Calculations on ZnO (P63mc) with Lu on 6.25% of the Zn sites (2.6×10²¹ cm⁻³) (periodic array of neutral dopants, at the undoped r2SCAN lattice, no spin-orbit coupling) with TASK on r²SCAN geometries (remark: the same calculation in HSE06 missed its lab check) yield a Fermi level position above the VBM of 3.662 eV, a shift of the absorption edge to higher energy of 1.831 eV, an optical (conductivity) effective mass of electrons of 0.558 mₑ and a bare plasma energy of 2.56 eV.

Calculations on InAs:Si (F-43m, N_Si = 5.6×10²⁰ cm⁻³, 3.12% of In sites) (periodic dopant array, charge state q = 0, cell fixed to the undoped r2SCAN+rVV10 lattice, no SOC) with HSE06 on r²SCAN geometries (remark: this method missed its lab check; the Fermi level is uncertain; the sampled k-points may miss some valleys) yield a Fermi level position above the VBM of 1.668 eV and a shift of the absorption edge to higher energy of 1.395 eV.

Calculations on GaAs:Si (F-43m, N_Si = 8.1×10²⁰ cm⁻³, 3.7% of Ga sites) (periodic dopants in charge state q = 0, undoped lattice parameters from r2SCAN, w/o SOC) with HSE06 on r²SCAN geometries (remark: this method missed its lab check; the sampled k-points may miss some valleys) yield a Fermi level position above the VBM of 1.966 eV, a shift of the absorption edge to higher energy of 0.695 eV, an optical (conductivity) effective mass of electrons of 0.204 mₑ and a bare plasma energy of 2.35 eV.

With HSE06 on r²SCAN geometries, we obtain for GaAs:S (F-43m, N_S = 6.9×10²⁰ cm⁻³, 3.12% of As sites) (periodic dopants in charge state q = 0, undoped lattice parameters from r2SCAN, w/o SOC) (remark: this method missed its lab check; the sampled k-points may miss some valleys) a Fermi level position above the VBM of 1.962 eV, a shift of the absorption edge to higher energy of 0.713 eV, an optical (conductivity) effective mass of electrons of 0.208 mₑ and a bare plasma energy of 2.13 eV.

With TASK on r²SCAN geometries, we obtain for ZnO in the P63mc structure containing 5.9×10²⁰ silicon impurities per cubic centimeter on 1.39% of the zinc lattice positions (periodic dopants in charge state q = 0, undoped lattice parameters from r2SCAN, w/o SOC) (remark: the same calculation in HSE06 missed its lab check) a Fermi level position above the VBM of 3.121 eV, a shift of the absorption edge to higher energy of 1.197 eV, an optical (conductivity) effective mass of electrons of 0.461 mₑ and a bare plasma energy of 1.88 eV.

Calculations on 4H-SiC:As (P63mc, [As] = 1.0×10²¹ cm⁻³, 2.08% of C sites) (r2SCAN cell dimensions of the dopant-free crystal, periodic neutral dopants, h site 4-fold coordinated by Si, local point group 3m, spin-orbit effects excluded) with r2SCAN (remark: the same calculation in HSE06 missed its lab check; another form is close in energy, and other methods may prefer it; the Fermi level is uncertain) yield a Fermi level position above the VBM of 2.801 eV.

Calculations on Si₃Ge in the P-4m2 structure with 1.56% substitution of Ge by P (dopant density 1.9×10²⁰ cm⁻³) (ordered alloy, periodically repeated neutral dopants, lattice constants fixed at the undoped r2SCAN values, no SOC) with LAK on r²SCAN geometries (remark: the same calculation in HSE06 missed its lab check; the sampled k-points may miss some valleys) yield a Fermi level position above the VBM of 1.108 eV, an optical (conductivity) effective mass of electrons of 0.451 mₑ and a bare plasma energy of 0.759 eV.

With TASK on r²SCAN geometries, we obtain for Se-doped GaN (P63mc, 2.78% of N sites substituted, 1.2×10²¹ cm⁻³) (periodic dopants in charge state q = 0, undoped lattice parameters from r2SCAN, w/o SOC) (remark: the same calculation in HSE06 missed its lab check) a Fermi level position above the VBM of 4.233 eV, a shift of the absorption edge to higher energy of 1.438 eV, an optical (conductivity) effective mass of electrons of 0.452 mₑ and a bare plasma energy of 1.93 eV.

Calculations on SiGe:Sb (F-43m, N_Sb = 2.2×10²⁰ cm⁻³, 0.926% of Si sites) (ordered alloy, periodically repeated neutral dopants, lattice constants fixed at the undoped r2SCAN values, no SOC) with LAK on r²SCAN geometries (remark: the same calculation in HSE06 missed its lab check) yield a Fermi level position above the VBM of 1.203 eV, an optical (conductivity) effective mass of electrons of 0.319 mₑ and a bare plasma energy of 0.969 eV.

Calculations on cerium-doped β-Ga₂O₃ (C2/m) at a doping level of 9.5×10²⁰ cm⁻³ (2.5% of the gallium sites) (ordered array of neutral impurities, 6 nearest-neighbor O, pure host's r2SCAN lattice, spin-orbit coupling neglected) with r2SCAN (remark: the same calculation in HSE06 missed its lab check; dopant states pin the Fermi level, so the carrier count is an estimate) yield a Fermi level position above the VBM of 3.591 eV, a shift of the absorption edge to higher energy of 0.629 eV, an optical (conductivity) effective mass of electrons of 0.347 mₑ and a bare plasma energy of 1.07 eV.

With LAK on r²SCAN geometries, we obtain for heavily doped InGaZnO₄ (R3m) in which 3.1×10²¹ silicon atoms per cm³ replace 25% of the indium atoms (ordered uncharged dopants in a crystal with separate gallium and zinc layers, r2SCAN-optimized lattice of the undoped material, spin-orbit effects ignored) (remark: the same calculation in HSE06 missed its lab check) a Fermi level position above the VBM of 3.579 eV, a shift of the absorption edge to higher energy of 1.606 eV, an optical (conductivity) effective mass of electrons of 0.705 mₑ and a bare plasma energy of 2.45 eV.

With LAK on r²SCAN geometries, we obtain for SnO₂ (tetragonal, P42/mnm) with 2.08% W occupancy of the Sn site (5.7×10²⁰ cm⁻³) (periodic dopants in charge state q = 0, undoped lattice parameters from r2SCAN, w/o SOC) (remark: the same calculation in HSE06 missed its lab check) a Fermi level position above the VBM of 3.074 eV, a shift of the absorption edge to higher energy of 1.018 eV, an optical (conductivity) effective mass of electrons of 0.358 mₑ and a bare plasma energy of 1.49 eV.